Calculated properties

rev-vdW-DF2//r²SCAN+rVV10 run on W (110), bare, reaction [C3H2N2]H* + MoCl5 → [C3H2N2]MoCl4* + HCl at a full inhibitor layer of imidazole (bound by imidazole → C3H3N2* + ½ H2; 6.1 per nm²), 1.48 nm² supercell (remark: not checked against measurements; from a constrained structure, not a true saddle) finished: apparent activation energy relative to the separated reactants = -0.48 eV
transition-state theory on ωB97M-V//r²SCAN+rVV10 run on dried amorphous SiO2, with strained, exposed Si and 1.4 free OH per nm², tricarbonyl(trimethylenemethane)ruthenium adsorbed on a full inhibitor layer of butanethiol (bound by BuSH → C4H9S* + H*; 0.7 per nm²), 1.45 nm² cell (remark: not checked against measurements; one patch of a glass that a learned potential made; the slab has a lower form; with estimated vibrations) finished: Arrhenius Ea for molecular desorption at 250 °C = 0.68 eV, base-10 logarithm of the rate constant for desorption of the intact molecule in s⁻¹ at 150 °C = 9.5, base-10 logarithm of the rate constant for desorption of the intact molecule in s⁻¹ at 250 °C = 11.0, base-10 logarithm of the rate constant for desorption of the intact molecule in s⁻¹ at 350 °C = 12.1
rev-vdW-DF2//r²SCAN+rVV10 run on amorphous MoO3 with 4.1 OH per nm² (a model of molybdenum's native oxide), carrying the product of O-H* + Ru(acac)3 → O-Ru(acac)2* + Hacac, H2 adsorbed, 1.46 nm² cell (remark: not checked against measurements; one patch of a glass that a learned potential made; the precursor's own reaction is doubtful) finished: adsorption energy for molecular (undissociated) adsorption, negative if favorable = -0.08 eV
transition-state theory on r²SCAN+rVV10 run on bare TiN(100) slab, reaction [C4H9S]* + AlH3(NMe3) → H* + [C4H9S]AlH2(NMe3) (AlH3(NMe3) = trihydrido(trimethylamine)aluminium) at a full inhibitor layer of butanethiol (bound by BuSH → C4H9S* + ½ H2; 5.6 per nm²), less one molecule per cell,, 1.78 nm² surface unit cell, gas-phase pressure of 10 Pa (remark: not checked against measurements; from a constrained structure, not a true saddle; its electronic state is in doubt; the products lie above the transition state; the reference layer relaxed to a lower form; the top may be a constrained point on the way into the layer; with estimated vibrations) finished: Arrhenius Ea of the reaction from the adsorbed state at 250 °C = 0.46 eV, lg(A/s⁻¹) for the forward reaction of the adsorbed reactant, T = 250 °C = 12.1, log10 k_fwd (k_fwd in s⁻¹, adsorbed reactant) at 250 °C = 7.6
rev-vdW-DF2//r²SCAN+rVV10 run on Si(100)-(2×1), with one Cl on each dimer atom, reaction RuCp2 → Ru(C5H5)* + C5H5* (opening one of the surface's Si-Si bonds; RuCp2 = bis(cyclopentadienyl)ruthenium), 1.18 nm² cell (remark: not checked against measurements) finished: reaction energy before product desorption, relative to the separated reactants = 2.82 eV
r²SCAN+rVV10 run on a-HfO2 slab with 6.7 surface OH per nm², (cyclopentadienyl)trimethoxohafnium adsorbed on a full inhibitor layer of acetylacetone (enol) (bound by Hacac + OH* → C5H7O2* + H2O; 3.3 per nm²), less one molecule per cell,, 1.19 nm² supercell (remark: not checked against measurements; one patch of a glass that a learned potential made) finished: adsorption energy for molecular (undissociated) adsorption, negative if favorable = -0.88 eV
transition-state theory on HSE06-D3(BJ)//r²SCAN+rVV10 run on clean amorphous Al2O3, reaction Ru(PhEt)(Et-chd) → Ru(PhEt)* + Et-chd (Ru(PhEt)(Et-chd) = (1-ethyl-1,4-cyclohexadiene)(ethylbenzene)ruthenium), 1.11 nm² surface unit cell, gas-phase pressure of 10 Pa (remark: r2SCAN+rVV10 missed its lab check on sticking probabilities; a higher saddle may lie on the way; a lower path may exist; crowded by its periodic images; includes a rearrangement of the surface; one patch of a glass that a learned potential made; the saddle may be that of another motion) finished: log10(net TOF / s⁻¹) at 150 °C, without competing reactions = -5.3, log10(net TOF / s⁻¹) at 250 °C, without competing reactions = -1.3, log10(net TOF / s⁻¹) at 350 °C, without competing reactions = 1.1, log10(net TOF / s⁻¹) at 450 °C, without competing reactions = 1.3
transition-state theory on r²SCAN+rVV10 run on Ru (0001), bare, reaction Ru(tmm)(CO)3 → C7H5O3Ru* + H* (by C-H scission; Ru(tmm)(CO)3 = tricarbonyl(trimethylenemethane)ruthenium) at a full inhibitor layer of 1,3-diisopropylimidazol-2-ylidene (bound by IiPr → C9H15N2* + ½ H2; 1.9 per nm²), 1.57 nm² surface unit cell, gas-phase pressure of 10 Pa (remark: not checked against measurements; the inhibitors move aside, over an unknown barrier; with estimated vibrations) finished: Arrhenius Ea of the reaction from the adsorbed state at 250 °C = 0.76 eV, lg(A/s⁻¹) for the forward reaction of the adsorbed reactant, T = 250 °C = 12.5, log10 k_fwd (k_fwd in s⁻¹, adsorbed reactant) at 250 °C = 5.2, base-10 logarithm of the reverse rate coefficient in s⁻¹ at 250 °C = 6.2, log10 of the reactive uptake coefficient at 250 °C = -8.8
transition-state theory on rev-vdW-DF2//r²SCAN+rVV10 run on Ir (111), bare, tetrakis(dimethylamido)hafnium adsorbed on a full inhibitor layer of aniline (bound by aniline → aniline*; 1.3 per nm²), 1.59 nm² supercell (remark: not checked against measurements; with estimated vibrations) finished: Arrhenius Ea for molecular desorption at 250 °C = 0.96 eV, base-10 logarithm of the rate constant for desorption of the intact molecule in s⁻¹ at 150 °C = 7.6, base-10 logarithm of the rate constant for desorption of the intact molecule in s⁻¹ at 250 °C = 9.8, base-10 logarithm of the rate constant for desorption of the intact molecule in s⁻¹ at 350 °C = 11.3
HSE06-D3(BJ)//r²SCAN+rVV10 run on amorphous Si3N4 surface with 4.3 NH2 nm⁻² and 4.3 NH nm⁻², dicobalt hexacarbonyl tert-butylacetylene adsorbed, 1.16 nm² supercell (remark: not checked against measurements; a lower, reacted state exists; one patch of a glass that a learned potential made; the slab has a lower form) finished: adsorption energy for molecular (undissociated) adsorption, negative if favorable = -1.06 eV
transition-state theory on rev-vdW-DF2//r²SCAN+rVV10 run on bare Co(0001), reaction [C2H3O2]* + CoCp2 → C5H5* + [C2H3O2]Co(C5H5)* (CoCp2 = bis(cyclopentadienyl)cobalt) at a full inhibitor layer of acetic acid (bound by AcOH → C2H3O2* + ½ H2; 6.8 per nm²), 1.47 nm² cell, gas at 10 Pa (remark: not checked against measurements; a structure isn't fully relaxed; from a constrained structure, not a true saddle; its electronic state is in doubt; the final products' energy is unknown; with estimated vibrations) finished: log10(net TOF / s⁻¹) at 150 °C, without competing reactions = -46.5, log10(net TOF / s⁻¹) at 250 °C, without competing reactions = -37.9, log10(net TOF / s⁻¹) at 350 °C, without competing reactions = -32.0
optB88-vdW//r²SCAN+rVV10 run on Ge(100)-(2×1) with two H per dimer, one on each dimer atom, reaction Si2H6 → SiH3* + SiH3*, 1.28 nm² supercell (remark: r2SCAN+rVV10 missed its lab check on barriers; a lower path may exist) finished: Ea from the adsorbed state = 2.35 eV, apparent activation energy relative to the separated reactants = 1.89 eV
transition-state theory on r²SCAN+rVV10 run on Cu (111), bare, reaction CoCp(CO)2 → Co(C5H5)(CO)* + CO* (CoCp(CO)2 = dicarbonyl(cyclopentadienyl)cobalt) at a full inhibitor layer of aniline (bound by aniline → C6H6N* + ½ H2; 5.4 per nm²), less one molecule per cell,, 1.48 nm² surface unit cell, gas-phase pressure of 10 Pa (remark: not checked against measurements; from a constrained structure, not a true saddle; the top may be a constrained point on the way into the layer; with estimated vibrations) finished: lg(A/s⁻¹) for the forward reaction of the adsorbed reactant, T = 250 °C = 13.0, log10 k_fwd (k_fwd in s⁻¹, adsorbed reactant) at 250 °C = -8.9
transition-state theory on r²SCAN+rVV10 run on AlN(0001), with NH2 on three in four of the top Al atoms and NH3 on the rest, carrying the product of RuCpEt(CO)2 → Ru(C5H5)Et(CO)* + CO, H2 adsorbed, 1.00 nm² surface unit cell, gas-phase pressure of 10 Pa (remark: not checked against measurements; the polar slab has an unscreened field; the precursor's own reaction is doubtful) finished: log10 of the equilibrium site occupancy (fraction of sites) by the intact molecule at 250 °C, neglecting reactions = -7.1
transition-state theory on r²SCAN+rVV10 run on disordered RuO2 layer on Ru(0001), with 3.8 OH per nm² (a model of ruthenium's native oxide), reaction O-H* + HfCp2Cl2 → O-Hf(C5H5)2Cl* + HCl (HfCp2Cl2 = dichlorobis(cyclopentadienyl)hafnium), 1.57 nm² surface unit cell, gas-phase pressure of 10 Pa (remark: this method missed its lab check on sticking probabilities; a lower path may exist; includes a rearrangement of the surface; one patch of a glass that a learned potential made) finished: log10(net TOF / s⁻¹) at 150 °C, without competing reactions = 4.1, log10(net TOF / s⁻¹) at 250 °C, without competing reactions = 4.1, log10(net TOF / s⁻¹) at 350 °C, without competing reactions = 4.0, log10(net TOF / s⁻¹) at 450 °C, without competing reactions = 3.9
transition-state theory on rev-vdW-DF2//r²SCAN+rVV10 run on Mo (110), bare, reaction [C4H7O]* + MoF6 → F* + [C4H7O]MoF5* at a full inhibitor layer of butanal (bound by butanal → C4H7O* + ½ H2; 5.9 per nm²), less one molecule per cell,, 1.54 nm² surface unit cell, gas-phase pressure of 10 Pa (remark: not checked against measurements; from a constrained structure, not a true saddle; the adsorbed precursor is ionized, so this holds only at about one per cell; with estimated vibrations) finished: log10 k_fwd (k_fwd in s⁻¹, adsorbed reactant) at 400 °C = 4.3